According to HSE06, monoclinic (P21/c) Hf0.5Zr0.5O2 with La on 9.38% of the cation sites and P on 9.38% of the cation sites (stress-free, one quasi-random Hf13Zr13La3P3O64 cell) has a mean static dielectric constant at fixed strain of 22.5, a lowest principal static κ at fixed strain of 18.3, a median principal value of the static relative permittivity tensor, constant strain of 21.7 and a greatest principal value of the static relative permittivity tensor at zero strain change of 27.4. According to HSE06, Rh on Zr's site in monoclinic ZrO2 (P21/c) (charge +1, spin 1, about C1 symmetry, nucleus: O with 1 Rh at 2.08 Å and 3 Zr at 2.18 to 2.32 Å, 2.08 Å from the atom with the most spin) has an isotropic ¹⁷O HFCC of -2.35 MHz, a ¹⁷O anisotropic HFCC A_aniso (A∥ = A_iso + 2A_aniso) of -2.56 MHz, a ¹⁷O CQ of -4.53 MHz, a nuclear quadrupole coupling asymmetry η of 0.24, a Voronoi spin population of the atom of 0.016 electrons and a s contribution to the site's PAW-sphere spin magnetisation of 0.001 electrons. According to rev-vdW-DF2 with HSE06 band edges, silicon on the aluminum site (Si(Al)) in cubic InAl3As4 (P-43m, no. 215) (ordered alloy, chemical potentials referenced to the elemental phases) (remark: not checked against measurements) has a defect formation energy E^f for a mid-gap Fermi level of 1.35 eV and a q minimizing the formation energy E_f(q) at EF = Eg/2 above the VBM of 1 e. At the BEEF-vdW on rescaled rev-vdW-DF2 geometries level, the Al/Ru-terminated (110) face of RuAl with one iodine atom substituted at a top-layer aluminum site (I moves off-site on relaxation) (remark: the same calculation in rev-vdW-DF2 missed its lab check on pure metals) shows a substitution energy of I for Al (I referenced to gas-phase HI minus ½ H2, Al to solid Al) of 0.41 eV and an E_seg (vs. equivalent site 4.2 Å deep, negative when this site is preferred) of -2.95 eV. According to LAK on r2SCAN geometries, an O atom (bonded to 2 In and 2 Zn; 2.74 Å from the defect) at an O vacancy with one H 3.4 Å away (charge -1; as H on metal; the missing O was bonded to 2 In, 1 Ga and 1 Zn; the metals nearest to the vacant site are In at 1.9 Å, In at 1.9 Å, In at 2.5 Å, Zn at 2.5 Å and Ga at 3.3 Å) in a-InGaZnO (In:Ga:Zn = 3:1:1) (remark: such values missed their lab check; a learned potential made the glass; metals trap two of the electrons, and in HSE06 such forms are almost never as stable as charge +1) has a ¹⁷O C_Q of 2.15 MHz. According to r²SCAN, a free-standing 2.04 nm diameter [100] nanowire of MoSi2 (I4/mmm) (78 atoms per repeat, as Mo26Si52) has a bond deficit of the ideal cut normalised to the bulk bond count (r_cut = 3.13 Å) of 13 % and an undercoordinated atom fraction (as cut, before relaxation) of 37 %. According to ωB97M-V/C-PCM//B3LYP-D4, the aqueous cleavage of the Si-H bond of Si(OSiH3)(SiH3)2-H (a cluster model of silicon's native oxide) by NH2O⁻ (3 further explicit waters, etchant at 1 mol/L, associative path) (remark: this method missed its lab check) has a ΔG‡ at 25 °C (maximum rise in G from the reactants or any prior minimum) of 76.9 kJ mol⁻¹ and a per-bond log10 TST rate (rate in s⁻¹) for 1 M etchant at T = 25 °C of -0.7. At the HSE06//r2SCAN+rVV10 level, initially bare rutile GeO2(110), after replacing 3.7 O per nm² by 2 Br each (1.07 nm² cell) (remark: a rebuilt layer, which a real surface needn't reach; sensitive to the slab's thickness; this coverage is unstable against its neighbours, or a lower structure was missed) shows a vacuum-referenced VBM of the slab's upper half of -7.73 eV and a local LUMO energy in the slab's upper half (vacuum level as zero) of -4.97 eV. According to PBEsol, the band of the O-H stretch of OH bonded to Si (2 modes per cell) at the reacting site after the step Ga-O-H* + HfCl4 → Ga-O-HfCl3* + HCl (earlier: GaMe3 binds at O-H and loses Me as CH4, then H2O replaces the grafted group's Me with OH, releasing CH4 (twice)) on hydroxylated α-cristobalite SiO2(101) (single silanols, 4.9 OH/nm²) (cell area 1.6 nm²) (remark: not checked against measurements; another conformer than in r2SCAN+rVV10; the product may have lower forms; rough, from few k-points) has an in-plane IR intensity per cell (x + y) of 630 km/mol. At the HISS level, the scandium–nitrogen complex (Sc(Ga)–N(i)) in GaN (total spin moment of 2 μB in the +1 charge state and 1 μB in the 0 charge state) (remark: such values missed their lab check) shows a Franck–Condon relaxation energy in charge state +1 after a vertical transition from charge state 0 of 1.12 eV, a Huang–Rhys factor in charge state +1, starting from the geometry of charge state 0 of 39, an effective phonon energy at charge +1, +1/0 configuration coordinate of 26 meV, a Franck–Condon relaxation energy in charge state 0 after a vertical transition from charge state +1 of 1.43 eV, a Huang–Rhys factor in charge state 0, starting from the geometry of charge state +1 of 29 and an effective phonon energy at charge 0, +1/0 configuration coordinate of 47 meV. According to r2SCAN+rVV10//rev-vdW-DF2, bromine transfer from SiBr2Cl* to the Sc/Si-terminated ScSi(010) surface (c < a < b axis convention) to give SiBrCl* and Br* (remark: the same calculation in rev-vdW-DF2 missed its lab check; the saddle has no imaginary mode on a rigid slab; the barrier may be too low, as DFT didn't follow the whole path) has an Ea from the adsorbed reactant of 0.02 eV. According to PBEsol + Kubo-Greenwood, amorphous Ni72Al18N10 (a-Ni72Al18N10) (melt-quenched, FM initial guess, ions held fixed) (remark: this method missed its lab check on glasses; a learned potential made the glass) has a residual resistivity for spin along the initial magnetization, that channel alone of 250 uOhm cm and a ρ0 of the antiparallel-spin channel alone, relative to the starting moments of 250 uOhm cm. According to r2SCAN on r2SCAN+rVV10 geometries, intact adsorbed Ti(OiPr)4 on clean (110) surface of molybdenum (surface coverage 0.65 nm⁻²) has a post-adsorption work function φ of 3.06 eV. At the PBEsol level, amorphous Ni30Al45N25 (a-Ni30Al45N25) (prepared by the melt-quenching technique) (remark: its elements have begun to separate, so it may depend on the cell's size; not fully relaxed; a learned potential made the glass) shows a typical N–N NN distance of 2.77 Å, a typical nearest-neighbour distance from N to Ni of 3.04 Å, a typical nearest-neighbour distance from N to Al of 1.87 Å, a typical Ni–Ni NN distance of 2.39 Å, a typical nearest-neighbour distance from Ni to Al of 2.36 Å and a typical Al–Al NN distance of 2.70 Å. At the harmonic transition-state theory on r2SCAN+rVV10//rev-vdW-DF2 level, the dissociation of adsorbed CH2CNH into adsorbed CH2CN and H on the Co/Si-terminated CoSi2(110) surface (remark: the same calculation in rev-vdW-DF2 missed its lab check on barriers) shows a log10(kf/s⁻¹) at 200 °C of 0.9, a log10(kf/s⁻¹) at 300 °C of 3.1, a log10(kf/s⁻¹) at 400 °C of 4.6, a 300 °C reverse rate constant per site at unit coverages, log10(k/s⁻¹) of 7.5 and a reactive sticking coefficient at 300 °C (log10) of 0.0. At the r2SCAN-D4//ωB97X-D3(BJ) level, the abstraction reaction RhH(CO)4 + CF3 → Rh(CO)4 + CHF3 in the gas phase (remark: the same calculation in ωB97M-V missed its lab check on transition metals' reaction enthalpies) shows a ΔHr(T = 298 K) of -141.9 kJ mol⁻¹. At the PBEsol ΔSCF on r2SCAN+rVV10 geometries level, a Si atom (bonded to H and 3 C) of intact adsorbed SiHMe3 on bare monoclinic HfO2(-111) (coverage 0.76 per nm²) (remark: not checked against measurements) shows a core-level Si 2p3/2 binding-energy shift (relative to Si bonded to H and 3 C in gaseous SiHMe3) of -0.02 eV. At the PBEsol ΔSCF on r2SCAN+rVV10 geometries level, an F atom (bonded to Ge of the surface; 0.1 Å above the adsorbate-free surface's top heavy atom) of reacted ClF3 (split into ClF (on H) and 2 × F (on Ge)) on Ge(100)-(2×1) with the dangling bond of every dimer atom saturated by one H (surface coverage 0.78 nm⁻²) (remark: other products may be lower) shows a BE(F 1s) relative to E_vac of the surface prior to adsorption (single-line experimental calibration) of 688.65 eV. At the PBEsol level, the band of the Ga-O stretch of O bonded to Ga and Mo (mixed with the skeletal bend at Mo bonded to Cl and three O; one mode per cell) at the reacting site after the step O-H* + MoO2Cl2 → O-MoO2Cl* + HCl on GaAs(110), with one OH on each top Ga and one H on each top As (1.4 nm² cell) (remark: the product may have lower forms) shows a mean bond length ⟨r⟩ of the stretching bonds of 1.893 Å. At the rev-vdW-DF2 level, atomic Cl adsorbed on Al/Rh-terminated RhAl(110) precovered with 6.9 Cl per nm² (1.01 nm² cell) shows a shortest adsorbate-to-substrate Cl–Al bond distance of 2.33 Å and a shortest adsorbate-to-substrate Cl–Rh bond distance of 2.54 Å. According to LAK on r2SCAN geometries, an O atom (bonded to 4 Zn; 3.87 Å from the defect) at an O vacancy with one H 2.1 Å away (charge +1; as H on metal; the missing O was bonded to 3 Ga; the metals nearest to the vacant site are Ga at 1.9 Å, Ga at 2.2 Å, Ga at 2.4 Å, Zn at 2.6 Å and Zn at 2.7 Å) in amorphous Ga-Zn oxide (Ga:Zn = 1:2) (remark: such values missed their lab check; a learned potential made the glass) has a ¹⁷O C_Q of 1.10 MHz. At the RPBE//rev-vdW-DF2 level, SiH2Cl2 adsorbed on Si-terminated IrSi(011) (axes b < a < c) precovered with 2.5 CH2CHCH2 per nm² (surface cell area 1.57 nm²) (remark: the same calculation in rev-vdW-DF2 missed its lab check on clean surfaces) shows an energy of adsorption (negative = exothermic) of 0.23 eV. At the transition-state theory with Eckart tunneling on CCSD(T)//ωB97X-D3(BJ) level, the abstraction reaction Al(CH3)2Cl + NH2 → Al(CH2)(CH3)Cl + NH3 in the gas phase (remark: this method's rates of abstraction were about tenfold off measurements; overstated, as the saddle lies below the reactants) shows a log10 of the bimolecular rate constant in cm³/(molecule·s) at 100 °C (high-pressure limit) of -10.0, a log10 of the bimolecular rate constant in cm³/(molecule·s) at 200 °C (high-pressure limit) of -10.7, a log10 of the bimolecular rate constant in cm³/(molecule·s) at 300 °C (high-pressure limit) of -11.1 and a log10 of the bimolecular rate constant in cm³/(molecule·s) at 400 °C (high-pressure limit) of -11.3. According to r2SCAN-D4/SMD//B3LYP-D4, the aqueous cleavage of the Si-Ge bond of SiH(OH)2-GeH3 (a cluster model of SiGe) by water (helped by NH3) (3 further explicit waters, etchant at 1 mol/L, associative path) (remark: this method missed its lab check; ωB97M-V's barriers for Ge and SiGe are far above those from measured etch rates) has a ΔG‡ at 25 °C (maximum rise in G from the reactants or any prior minimum) of 44.0 kJ mol⁻¹ and a per-bond log10 TST rate (rate in s⁻¹) for 1 M etchant at T = 25 °C of 5.1. At the RPBE-D3//r2SCAN+rVV10 level, ZrCl4 adsorbed on fluorinated wurtzite ZnO(0001), with 5.6 bridging F per nm² (coverage 0.92 per nm², intact) (remark: not checked against measurements; the slab has an unscreened polarization field; at best metastable, as a reacted form is lower in r2SCAN+rVV10; a bond of the surface opens) shows an adsorption energy, defined as E(adsorbate/surface) − E(surface) − E(free adsorbate) of -2.45 eV. According to r²SCAN, near-interface O vacancy in SiO2/Ge(001) (0.4 Å into the Ge from interface 2, at a site bonded to 2 Ge, Fermi level at the VBM of Ge, against O2 molecules) (remark: one site in one model; not checked against measurements) has a defect formation energy E_f for q = 0 of 2.86 eV, a defect formation energy E_f for q = -1 of 4.33 eV and a defect formation energy E_f for q = -2 of 4.55 eV. According to ωB97M-V/SMD//B3LYP-D4, the second transition state in the aqueous cleavage of the Ge-Ge bond of Ge(GeH3)3-GeH3 (a cluster model of germanium) by NH2O⁻ (3 further explicit waters, etchant at 1 mol/L, direct path with no adduct; at this point: H transfer) has a central Ge atomic charge (IAO) of 0.41 e and a leaving Ge atom charge (IAO) of -0.02 e. At the r2SCAN+rVV10 + SOC level, an isolated Au adatom on a freestanding 2H-phase WSe2 monolayer biaxially stretched by 4% (remark: such values missed their lab check) shows a trap level Et − Ev (+1/0) of -0.05 eV, a donor ionization energy (+1/0) of 1.02 eV, a Fermi-level position of the +1/0 charge-state transition, with the vacuum level as zero of -5.32 eV, an acceptor ionization energy (0/-1) of 1.19 eV, a trap depth Ec − Et (0/-1) of -0.23 eV and a Fermi-level position of the 0/-1 charge-state transition, with the vacuum level as zero of -4.07 eV. According to r2SCAN ΔSCF on r2SCAN+rVV10 geometries, a C atom (in a molecule with no bond to the surface; bonded to H, 2 C and Ru; one of 5 alike) of intact adsorbed (2,4-dimethylpentadienyl)(ethylcyclopentadienyl)ruthenium on amorphous Al2O3 with 7.2 OH per nm² (coverage 0.90 per nm²) (remark: its lab check passed, but had no case like this; one small patch, and a learned potential made the glass; the surface is metastable, as it has a lower form) has a BE(C 1s) relative to E_vac of the surface prior to adsorption (single-line experimental calibration) of 289.65 eV. At the r2SCAN+rVV10 level, calcium- and titanium-codoped wurtzite Al0.67Sc0.33N, with 8.33% and 8.33% of cation sites occupied, respectively (zero stress, one Al24Sc16Ti4Ca4N48 SQS supercell, coherent switching path through the planar layered-hexagonal structure) shows a volume per cation site (TS) of 23.28 Å^3, a c/a at the transition state of 1.275 and a theoretical band gap Eg (at the transition state) of 1.22 eV. At the r²SCAN level, rhodium on the indium site (Rh(In)) in cubic InAl3P4 (P-43m, no. 215) (ordered alloy) shows a distance between Rh and its nearest neighbor P in the -2 charge state of 2.34 Å and a Rh off-site displacement, q = -2 of 0.15 Å. At the r2SCAN ΔSCF level, an O atom (of a hydroxyl; neighbours Zn at 2.03 Å (which has 5 O), Zn at 2.20 Å (4 O), In at 2.28 Å (5 O); H at 0.968 Å; 0.97 Å from the defect) at interstitial H (charge +1; as a hydroxyl; nearest metals Zn at 2.5 Å, Zn at 2.6 Å, In at 2.8 Å, In at 2.8 Å and In at 3.2 Å) in a-InGaZnO (In:Ga:Zn = 2:1:2) (remark: a learned potential made the glass; includes a lasting rearrangement of the glass; without the cell's charged background, about 0.2 eV higher per unit of positive charge) shows an O 1s core-level shift (CLS) from the mean O binding energy in the pristine film of 1.29 eV.